First-principles data

Ni3Al (trinickel aluminide) in Pm-3m, No. 221, Cl trapped at a vacancy of Al; r²SCAN (remark: not checked against measurements; run without spin, though r2SCAN would give the crystal moments; the small cell strains the interstitial, raising its energy); log10 of the vacancy concentration per host atom required to trap 50% of the Cl at 100 °C: -52.9; log10 of the vacancy concentration per host atom required to trap 50% of the Cl at 400 °C: -30.0; log10 of the vacancy concentration per host atom required to trap 50% of the Cl at 800 °C: -19.3
TiAl3 (titanium trialuminide) in I4/mmm, No. 139, Cl trapped at a vacancy of Al, lowest in energy of the symmetry-distinct Al sites; PBEsol on rescaled r2SCAN geometries (remark: not checked against measurements); log10 of the vacancy concentration per host atom required to trap 50% of the Cl at 100 °C: -65.7; log10 of the vacancy concentration per host atom required to trap 50% of the Cl at 400 °C: -36.6; log10 of the vacancy concentration per host atom required to trap 50% of the Cl at 800 °C: -23.2
RuAl (ruthenium monoaluminide) in Pm-3m, No. 221, Cl trapped at a vacancy of Al; r2SCAN+rVV10 on rescaled r2SCAN geometries (remark: not checked against measurements; the lone vacancy reconstructs, with one Ru atom moved from its own site to a site of Al); log10 of the vacancy concentration per host atom required to trap 50% of the Cl at 100 °C: -59.0; log10 of the vacancy concentration per host atom required to trap 50% of the Cl at 400 °C: -32.7; log10 of the vacancy concentration per host atom required to trap 50% of the Cl at 800 °C: -20.5
Mo3Al in Pm-3n, No. 223, Cl trapped at a vacancy of Mo; PBEsol on rescaled r2SCAN geometries (remark: not checked against measurements); log10 of the vacancy concentration per host atom required to trap 50% of the Cl at 100 °C: -80.8; log10 of the vacancy concentration per host atom required to trap 50% of the Cl at 400 °C: -45.4; log10 of the vacancy concentration per host atom required to trap 50% of the Cl at 800 °C: -29.0